- Al4Sb3As [P-43m, cubic], B(As), chemically ordered alloy: r2SCAN+rVV10 distance from the B atom to its nearest neighbour, Al (charge 0) 2.10 Å, displacement of the B atom from the lattice site (charge 0) 0.02 Å